Co3NbPtTa (space group R3m) was studied in MS1 (remark: doubtful: it includes the strain energy of another functional's geometry), where its E_form equals -0.27 eV atom⁻¹.

Within HSE06+D3(BJ), C4H3N3 (space group Pc) (6 GPa) is found to have a lowest zone-centre optic mode frequency (negative when imaginary) of 86.89 cm⁻¹.

Within HSE06+D3(BJ), Mo2ReSnS8 (space group Pmm2) (Pmm2 order with 57% unlike pairs) is found to have a density of states within about 0.4 eV of the Fermi energy of 0.193 states/eV per atom.

Within TM, Al3N2As (space group Cmc21) (+0.75% biaxial strain in the (001) plane) is found to have an average electron effective mass of 0.34 mₑ.

Within r2SCAN, AlTiV (space group I4mm) (remark: doubtful) is found to have an E_form of -0.26 eV atom⁻¹.

Within r2SCAN, Al2Cu4GaInS8 (space group Amm2) is found to have a d_max from In to its first coordination shell of 2.467 Å.

Within PBEsol, AlCo3Ga2 (space group P4/mmm) is found to have a density of states within about 0.4 eV of the Fermi energy of 0.588 states/eV per atom.

Within MACE-MPA-0 (machine-learned potential), CaFeGe2Ir (space group I-4m2) (biaxially strained by +0.75% in the (100) plane) is found to have a volume per atom of 17.7 Å^3/atom.

Within PBEsol, Ir4MnTa3 (space group Cmmm) is found to have a volume per atom of 15.0 Å^3/atom.

Within SevenNet-0 (machine-learned potential), cubic Laves phase GdMg2 is found to have an E_form of -0.10 eV atom⁻¹.

Mo2CrPtN (space group P4/mmm) was studied in AM05+SOC, where its magnetic moment per atom equals 0.08 μB per atom.

IrO4W (space group I41md) (uniaxial strain ∥ [100]: +0.8%) was studied in vdW-DF-cx, where its density of states within about 0.4 eV of the Fermi energy equals 0.477 states/eV per atom.

Co4FeNi8 (space group C2/m) (8 GPa) was studied in r2SCAN, where its magnetic moment per atom equals 1.20 μB per atom.

Ba2SrCaSe3S (space group P1) was studied in HSE06, where its volume per atom equals 31.5 Å^3/atom.

Ba4O8SbY (space group Cmmm) was studied in r2SCAN, where its average electron effective mass equals 0.55 mₑ.

Ir2Pb (space group Pnma) was studied in N12, where its E_form equals 0.47 eV atom⁻¹.

CuNiTi4 (space group P4/mmm) (8 GPa) was studied in r2SCAN, where its density of states within about 0.2 eV of the Fermi energy equals 0.579 states/eV per atom.

In4LaRh2Y (space group C2/m) (3 GPa) was studied in PBEsol, where its volume per atom equals 21.1 Å^3/atom.

AlAs2B (space group R3m) was studied in PBEsol, where its Debye temperature (elastic) equals 454.5 K.

MnAl2 (space group P4/mmm) was studied in MACE-MPA-0 (machine-learned potential), where its volume per atom equals 16.3 Å^3/atom.

Hg3Mg4S3Te4 (space group R3m) was studied in r2SCAN, where its calculated energy band gap equals 0.00 eV.

CrNi4Te6Zr (space group Pm) (at the lattice parameters of ZrTiNi4Te6) was studied in HSE06 (remark: doubtful), where its magnetic moment per atom equals 0.04 μB per atom.

Within M11-L, Rb2O8IBr (space group I-4m2) (on the lattice of Cs2O8IBr) is found to have a calculated energy band gap of 3.55 eV.

Within r2SCAN, Mg2VO3 (space group Immm) is found to have a volume per atom of 9.5 Å^3/atom.

Within PBEsol, O5Sc2Sr3Te (space group P4/mmm) is found to have a polycrystalline shear modulus in the Voigt-Reuss-Hill approximation of 47.92 GPa, a VRH-averaged elastic modulus E of 121.8 GPa, a C11 of 174.9 GPa, a C12 of 97.87 GPa and a C13 of 46.46 GPa.

Within LDA, C6HI2N3O6 (space group C2) is found to have a calculated minimum vertical band gap of 1.921 eV.

Within MS2, Cu2LaLuO6 (space group R32) (remark: doubtful: it includes the strain energy of another functional's geometry) is found to have an E_form of -2.12 eV atom⁻¹.

Within PET-OMat-S (machine-learned potential), Ca2HSb (space group P4/nmm) is found to have a bulk modulus of 41 GPa.

Within LDA, AuGeInS2Se2 (space group C2) (uniaxial [100] strain of +1.6%, laterally clamped) is found to have a calculated energy band gap of 0.69 eV.

Within r2SCAN, C3NTi2V2 (space group R-3m) is found to have a density of states within about 0.2 eV of the Fermi energy of 0.443 states/eV per atom.

Within SevenNet-0 (machine-learned potential), IrTi3 (space group Fm-3m) (remark: not the ground state) is found to have an E_form of -0.53 eV atom⁻¹.

Al5As4Sb (space group I-4) (uniaxial strain ∥ [001]: +2.25%) was studied in PBEsol, where its average electron effective mass equals 0.32 mₑ.